Calculated properties

According to DFT-r2SCAN, Mn3AlN (Pm-3m) has a density of 5.62 g/cm^3, a signed distance to the hull of all other phases (positive above) of 236 meV per atom, an atomization energy per atom of 4.03 eV/atom and an electronic density of states at the Fermi level N(E_F) of 0.23 per eV per atom.